1. alpha-quartz silicon(IV) oxide [P3_221], pair made of a germanium substitutional on silicon and interstitial hydrogen (Ge_Si–H_i), charge 0, spin 1/2, about C1 symmetry, nucleus: O with 2 Si at 1.61 to 1.62 Å, 2.79 Å from the atom with the most spin: PBEsol on HSE06 geometries (remark: this charge is never the stable one) ¹⁷O Fermi contact term -59.9 MHz, b(¹⁷O) in A∥ = a + 2b -9.34 MHz, electric quadrupole interaction constant eQV_zz/h of O-17 -5.13 MHz, Voronoi atomic spin population ρ 0.085 electrons
2. monoclinic hafnium(IV) oxide, lithium substitutional on hafnium (LiHf), charge -2, spin 1/2, about C1 symmetry, nucleus: O with 2 Hf at 2.14 to 2.21 Å and 1 Li at 2.18 Å, with the most spin: PBEsol on HSE06 geometries (remark: this charge is never the stable one) ¹⁷O Fermi contact term -21.0 MHz, b(¹⁷O) in A∥ = a + 2b -94.9 MHz, electric quadrupole interaction constant eQV_zz/h of O-17 -10.9 MHz, Voronoi atomic spin population ρ 0.655 electrons
3. corundum (aluminum(III) oxide), oxygen self-interstitial (O_i), charge +1, spin 1/2, about C1 symmetry, nucleus: O with 4 Al at 1.88 to 1.94 Å, 2.3 Å from the atom with the most spin: r2SCAN on HSE06 geometries (remark: in a test radical the isotropic part was over 25% off the all-electron value) ¹⁷O Fermi contact term -8.12 MHz, b(¹⁷O) in A∥ = a + 2b -7.51 MHz